Simulation summary

According to r2SCAN meta-GGA, an interstitial chlorine atom (Cl(i)) in MgZn7Se8 (space group F-43m, cubic) (alloy with an ordered atomic arrangement) has a nearest-neighbor Cl-Zn distance (charge state +1) of 2.40 Å and a nearest-neighbor Cl-Mg distance (charge state -1) of 2.36 Å.